Calculated properties

With LAK with a full core hole on r2SCAN geometries, we obtain for an O atom (of a hydroxyl; neighbours Ga at 1.88 Å (which has 4 O), Zn at 2.09 Å (4 O), Zn at 2.12 Å (5 O); H at 0.976 Å; 0.98 Å from the defect) at interstitial H (charge +1; as a hydroxyl; nearest metals Ga at 2.3 Å, Zn at 2.6 Å, Zn at 2.7 Å, Ga at 2.9 Å and In at 3.1 Å) in reduced-density amorphous InGaZnO4 (ρ = 5.53 g cm⁻³) (1 eV smearing, energy calibration from the experimental ZnO peak position) (remark: such values missed their lab check; a learned potential made the glass) an oxygen K-edge XAS onset (0.25 Mb cross-section threshold) of 534.40 eV, an intensity-weighted mean energy of the O K-edge absorption (528–548 eV) of 539.25 eV and an energy of the sole O K-edge XANES peak of 537.7 eV.